Calculated properties

According to r2SCAN, the (100) surface of SrPtGa3 in Cmcm (12.6 Å film) has an electron work function of 3.90 eV. According to HSE12s, the (110) facet of CoGeNiZn in F-43m, no. 216 (film thickness 8.1 Å) (remark: doubtful) has an electron work function of 4.72 eV. According to HSE06, the (001) facet of Au5InPd6 in Immm, no. 71 (film thickness 12.5 Å) has an electron work function of 5.16 eV. At the r²SCAN+SOC level, the (110) facet of GaGe2Sb in I-42d, no. 122 (film thickness 6.3 Å) (remark: doubtful) shows an electron work function of 4.73 eV. At the LDA level, the (110) facet of Mo2RhV3 in P4/mmm, no. 123 (film thickness 4.3 Å) shows an electron work function of 4.44 eV. At the r²SCAN+SOC level, the (110) facet of Al5CuRh4 in P4/mmm, no. 123 (film thickness 8.4 Å) shows an electron work function of 4.80 eV. At the r2SCAN level, the (101) facet of AgSr2 in I4/mcm, no. 140 (film thickness 10.5 Å) shows an electron work function of 2.56 eV. At the rev-vdW-DF2 level, the (10-10) facet of NbW2 in P-3m1, no. 164 (film thickness 3.9 Å) shows an electron work function of 4.56 eV. At the HSE06 level, a thin (001)-oriented layer of Nb11Ta (~15 Å thick, outermost Nb replaced by W) shows an electron work function of 4.01 eV. According to PBEsol, the (001) facet of Co5MoPt6 in Immm, no. 71 (film thickness 17.0 Å) has an electron work function of 5.18 eV. At the SG4 level, a (010) film of NiCu2Al2 (about 7 Å thick ({001} on the underlying tetragonal axes), with Sn for the outermost Al) shows an electron work function of 4.31 eV. At the optPBE-vdW level, the (100) facet of In2LaNi9 in P4/mbm, no. 127 (film thickness 12.3 Å) shows an electron work function of 4.72 eV. According to HSE03, the (001) surface of Ti2Au in I4/mmm (22.3 Å film) has an electron work function of 4.18 eV. At the optB88-vdW level, the (10-10) facet of Ca3Ge2In3Pd in P-62m, no. 189 (film thickness 12.6 Å) shows an electron work function of 3.26 eV. According to r²SCAN+SOC, the (001) facet of Mo8Nb3W in Immm, no. 71 (film thickness 14.2 Å) has an electron work function of 4.09 eV. At the HSE06 level, the (010) facet of CoPTi in Pnma, no. 62 (film thickness 3.5 Å) shows an electron work function of 4.38 eV. According to BEEF-vdW, the (100) surface of Ta3WMo in C2/m (13.1 Å film) has an electron work function of 4.16 eV. At the vdW-DF-cx level, the (11-20) surface of CoPdGe2Si2 in R3m (5.9 Å film) shows an electron work function of 4.70 eV. At the PBEsol level, the (010) facet of AuBaBiPtSb in P2_1/m, no. 11 (film thickness 7.2 Å) shows an electron work function of 3.86 eV. At the HSE06 level, the (101) facet of GeSiZr4 in P4/mcc, no. 124 (film thickness 6.2 Å) shows an electron work function of 3.24 eV. At the r2SCAN level, the (100) facet of AgPt8 in I4/mmm, no. 139 (film thickness 20.2 Å) shows an electron work function of 5.52 eV. According to PBEsol, a (10-10) film of WTi2O6 (about 13 Å thick (on the ordered crystal's own axes)) has an electron work function of 3.42 eV. At the r²SCAN+rVV10 level, a 2D form of Se4SnZr in C2/m, no. 12 (1 ML) (remark: doubtful) shows an electron work function of 6.17 eV. According to HSE06, Cl on the S site (site 3 of 3) in a sheet of indium sulfide (In2S3) (1/12 substitution) (remark: doubtful) has an electron work function of 4.27 eV.